r2SCAN run on Sr2MgPt3Al4 (P-4m2, #115) finished: Re(ε) at 633 nm = -13, imaginary relative permittivity (2nk) at 633 nm = 13
r2SCAN run on AlB2-type U2Ti finished: Re(ε) at 633 nm = -4.2, imaginary relative permittivity (2nk) at 633 nm = 44
r2SCAN run on La3Rh2Zn2Si4 (Immm, #71) finished: Re(ε) at 633 nm = 5.5, imaginary relative permittivity (2nk) at 633 nm = 19
r2SCAN run on TaCuZn (I4mm) finished: Re(ε) at 633 nm = -1.9, imaginary relative permittivity (2nk) at 633 nm = 11
r2SCAN run on Mg5RhAu2In2 (P4/mbm, #127) finished: Re(ε) at 633 nm = -18, imaginary relative permittivity (2nk) at 633 nm = 18
r2SCAN run on Ca4PdGa3 (Pmm2, #25) finished: Re(ε) at 633 nm = -6.1, imaginary relative permittivity (2nk) at 633 nm = 14
r2SCAN run on YScAl2 (P4/mmm, #123) finished: Re(ε) at 633 nm = -2.3, imaginary relative permittivity (2nk) at 633 nm = 30
r2SCAN run on LaCuZnSi2 (I-4m2, #119) finished: Re(ε) at 633 nm = 5.5, imaginary relative permittivity (2nk) at 633 nm = 21
r2SCAN run on Pd2PtSn2 (Cmc2_1, #36) finished: Re(ε) at 633 nm = -2.6, imaginary relative permittivity (2nk) at 633 nm = 21
r²SCAN+U run on Mn2AsO6 (P4_2/mnm, #136) finished: Re(ε) at 633 nm = 2.9, imaginary relative permittivity (2nk) at 633 nm = 2.1
r²SCAN+rVV10 run on Hf2Te3 (R-3, #148) finished: Re(ε) at 633 nm = 5.8, imaginary relative permittivity (2nk) at 633 nm = 9.2
r2SCAN run on HfPdPtAu (I-4m2, #119) finished: Re(ε) at 633 nm = 12, imaginary relative permittivity (2nk) at 633 nm = 29
r²SCAN+rVV10 run on Y3In3TiS8 (R-3m, #166) finished: Re(ε) at 633 nm = 6.6, imaginary relative permittivity (2nk) at 633 nm = 2.8
r2SCAN run on δ′-LiAl3 (Pm-3m) finished: Re(ε) at 633 nm = -22, imaginary relative permittivity (2nk) at 633 nm = 36
r2SCAN run on HfAgIn2 (P4/mmm, #123) finished: Re(ε) at 633 nm = 6.7, imaginary relative permittivity (2nk) at 633 nm = 25
r2SCAN run on Nb2Co (I4/mcm, #140) finished: Re(ε) at 633 nm = -5.7, imaginary relative permittivity (2nk) at 633 nm = 33
r2SCAN run on Y3Mg3Ni2 (C2/m, #12) finished: Re(ε) at 633 nm = -2.7, imaginary relative permittivity (2nk) at 633 nm = 16
r2SCAN run on CoNi2IrAl4 (R-3m, #166) finished: Re(ε) at 633 nm = -2.9, imaginary relative permittivity (2nk) at 633 nm = 13
r2SCAN run on Na2AsS2 (C2/m, #12) finished: Re(ε) at 633 nm = 3.2, imaginary relative permittivity (2nk) at 633 nm = 0.29
r2SCAN run on CaPd5 (P6/mmm) finished: Re(ε) at 633 nm = -11, imaginary relative permittivity (2nk) at 633 nm = 17
r2SCAN run on Sr3Mg7Zn2 (R-3m, #166) finished: Re(ε) at 633 nm = -12, imaginary relative permittivity (2nk) at 633 nm = 9.6
r2SCAN run on Zr2GaSb (P2_1/m, #11) finished: Re(ε) at 633 nm = 2.0, imaginary relative permittivity (2nk) at 633 nm = 19
r2SCAN run on BaScMgSn2 (I-4m2, #119) finished: Re(ε) at 633 nm = 7.0, imaginary relative permittivity (2nk) at 633 nm = 16
r2SCAN run on VNiZn2 (P4mm, #99) finished: Re(ε) at 633 nm = 4.7, imaginary relative permittivity (2nk) at 633 nm = 24